First-principles data

Task: estimate the transition-state theory on ωB97M-V//r2SCAN+rVV10 result for the reaction [C2H3O2]* + Ru(acac)2(CO)2 → [C2H3O2]Ru(acac)2(CO)* + CO (Ru(acac)2(CO)2 = bis(acetylacetonato)dicarbonylruthenium) at a full inhibitor layer of acetic acid (bound by AcOH + OH* → C2H3O2* + H2O; 3.4 per nm²) on OH-terminated amorphous SiO2 (4.1 OH nm⁻²) (1.45 nm² cell, gas at 10 Pa) (remark: not checked against measurements; an unconfirmed saddle; crowded by its periodic images; one patch of a glass that a learned potential made; the slab has a lower form; with estimated vibrations).
Answer: base-10 logarithm of the unimolecular rate constant from the adsorbed state in s⁻¹ at 250 °C -8.9

Task: estimate the rev-vdW-DF2 result for NH3 on clean Au(111) (coverage 0.86 per nm², intact) (remark: the real surface's reconstruction is left out).
Answer: shortest N(adsorbate)-Au(surface) bond length 2.35 Å

Task: estimate the transition-state theory on HSE06-D3(BJ)//r2SCAN+rVV10 result for the reaction SiMe2(tBu)(NMe2) → SiMe2(tBu)* + NMe2* (with further changes of bonds; SiMe2(tBu)(NMe2) = (tert-butyl)(dimethylamino)dimethylsilane) on amorphous HfO2 with 6.7 OH per nm² (1.19 nm² cell, gas at 10 Pa) (remark: r2SCAN+rVV10 missed its lab check on sticking probabilities; a lower path may exist; one patch of a glass that a learned potential made; other bonds change too; with estimated vibrations).
Answer: base-10 logarithm of the per-site net rate in s⁻¹ at 150 °C, assuming no competing reactions -16.0, base-10 logarithm of the per-site net rate in s⁻¹ at 250 °C, assuming no competing reactions -13.7, base-10 logarithm of the per-site net rate in s⁻¹ at 350 °C, assuming no competing reactions -12.2 and base-10 logarithm of the per-site net rate in s⁻¹ at 450 °C, assuming no competing reactions -11.0

Task: estimate the LDA result for monoclinic P21/c Hf0.5Zr0.5O2 with 6.25% cation-site Gd doping and 1.56% of O sites vacant for charge compensation (clamped to the polar phase's (001) plane at 0% biaxial strain, in its own lowest orientation, one quasi-random Hf15Zr15Gd2O63 cell) (remark: not checked against measurements).
Answer: ΔE vs. polar Pca21 film -21.8 meV per formula unit

Task: estimate the r2SCAN-D4//ωB97X-D3(BJ) result for gaseous WCl(NH2)⁺ (quartet, cation of: amidochlorotungsten) (remark: the doublet is spin-contaminated, so the true gap may differ much).
Answer: ΔE_elec (doublet − quartet) 0.47 eV

Task: estimate the rev-vdW-DF2 result for the reaction Ru(EtCp)(dmpd)* → Ru(EtCp)* + dmpd* on Ru(0001) precovered with 0.6 (EtCp) per nm² (1.59 nm² cell, dmpd: 2,4-dimethylpentadienyl) (remark: this method missed its lab check on clean surfaces' barriers; any barrier to entering the layer is left out; only an estimate, as no saddle converged).
Answer: apparent activation barrier, referenced to the gas-phase reactant -0.39 eV

Task: estimate the PBEsol on HSE06 geometries result for N on O's site next to a vacancy of O in α-Al2O3 [R-3c] (charge +2, spin 1/2, about C1 symmetry, nucleus: Al with 4 O at 1.80 to 1.92 Å and 1 N at 1.92 Å, 1.92 Å from the atom with the most spin).
Answer: ²⁷Al quadrupolar coupling constant 9.81 MHz and spin density integrated over the atom's Voronoi cell -0.005 electrons

Task: estimate the ωB97X-D3(BJ) result for the first-order saddle point on the gas-phase ligand-exchange pathway from Ga(CH3)3 + SiH2I2 to Ga(CH3)2I + SiH2ICH3 (singlet path).
Answer: d(Ga–C) of the breaking bond 2.37 Å, Mayer bond order for the Ga-C bond being cleaved 0.29, d(Si–I) of the breaking bond 2.59 Å, Mayer bond order for the Si-I bond being cleaved 0.78, Ga···I separation in the nascent bond 2.61 Å and Mayer bond order of the forming Ga-I bond 0.60

Task: estimate the r2SCAN+rVV10 result for a 4-layer stack of MoSe2 in AbA CaC BcB CbC stacking (sites lettered from the bottom, anions in capitals) (remark: not checked against measurements).
Answer: E_VBM(Γ) − E_vac (top side) -5.208 eV, layer-projected weight of the valence band maximum (VBM) on layer 1 from the bottom 19 %, layer-projected weight of the valence band maximum (VBM) on layer 2 from the bottom 50 %, layer-projected weight of the valence band maximum (VBM) on layer 3 from the bottom 27 %, layer-projected weight of the valence band maximum (VBM) on layer 4 from the bottom 4 % and CBM at 0.56 of Γ→K vs. vacuum (top surface) -4.097 eV

Q: What does r²SCAN give for Tc on Ga's site in InGaZnO4 [P2/m] (with its cations ordered, net spin 2 μB at charge +2 and 3 μB at charge +1) (remark: such values missed their lab check)?
A: The Franck–Condon energy E_FC in final charge state +2, from the ground-state geometry of initial charge state +1 is 1.15 eV, the Huang–Rhys factor for lattice relaxation after the charge-state change +1 → +2, evaluated in charge state +2 is 33, the ħΩ (charge +2, +2/+1 configuration coordinate) is 31 meV and the ħΩ (charge +1, +2/+1 configuration coordinate) is 30 meV.

Task: estimate the LDA result for P21/c Hf0.5Zr0.5O2 with 6.25% of the cations replaced by Ce (clamped to the polar phase's (111) plane at +1% biaxial strain, in its own lowest orientation, one quasi-random Hf15Zr15Ce2O64 cell) (remark: not checked against measurements).
Answer: pseudocubic short-axis length 4.916 Å, intermediate pseudocubic lattice constant 5.047 Å and longest cell edge in the pseudocubic setting 5.279 Å

Q: What does LAK on r2SCAN geometries give for an In atom (neighbours O at 2.09, 2.13, 2.20, 2.23, 2.25 and 2.38 Å; nearest metal Zn at 2.89 Å; 3.42 Å from the defect) at an O vacancy (charge +1; the missing O was bonded to 2 In and 2 Zn; nearest metals Zn at 2.0 Å, In at 2.1 Å, In at 2.4 Å, Zn at 2.8 Å and In at 3.4 Å) in In-Ga-Zn oxide (amorphous, 2:1:3 metal atomic ratio) (remark: not checked against measurements; a learned potential made the glass; it may ionize in a larger cell; the isotropic part lacks core polarization; this form is never the stable one in HSE06)?
A: The ¹¹⁵In Fermi contact hyperfine coupling is 89.0 MHz, the ¹¹⁵In HFCC (smallest-magnitude principal component) is 88.0 MHz, the ¹¹⁵In hyperfine interaction along the principal axis of second-strongest coupling is 88.0 MHz and the principal ¹¹⁵In hyperfine coupling constant of greatest magnitude is 92.0 MHz.

Q: What does r2SCAN+rVV10//rev-vdW-DF2 give for C-H bond scission in adsorbed CH to give C* + H* on N/Ti-terminated TiN(100) (remark: not checked against measurements)?
A: The reaction energy at infinite separation of the adsorbed species is 0.93 eV.

Q: What does r²SCAN give for O interstitial in amorphous In-Zn-O (In:Zn = 1:1) (at a site where it rests at charge 0 as a peroxide ion, with O bonded to Zn at 2.12 Å, In at 2.19 Å, and O bonded to In at 2.25 Å, In at 2.34 Å, In at 2.55 Å, Fermi level at the conduction band minimum, against ½O2) (remark: a learned potential made the glass; not checked against measurements, and a related check on crystals missed; a single hole may be bound too weakly; one site in one model; includes a lasting rearrangement of the glass)?
A: The formation energy at charge -1 is 0.55 eV.

Q: What does DD-PBE0 give for substitutional Cl on the O site in amorphous In-Zn-O (In:Zn = 2:1) (at an O site originally bonded to In at 2.13 Å, In at 2.17 Å, In at 2.18 Å, In at 2.24 Å) (remark: a learned potential made the glass; not checked against measurements; one site in one model)?
A: The reaction energy E_r for occupying the vacant O site from ½Cl2 (charge state going from +2 to +1, electron chemical potential at the CBM, negative if downhill) is -0.60 eV.

Q: What does CCSD(T)-corrected RPA+rSE//r2SCAN+rVV10 give for adsorbed H2O on β-Si3N4(0001) terminated with 6.0 Cl plus 6.0 NH per nm² (coverage 0.67 per nm², intact) (remark: not checked against measurements; at best metastable, as a reacted form is lower in r2SCAN+rVV10)?
A: The ΔE_ads (negative means binding) is -0.14 eV.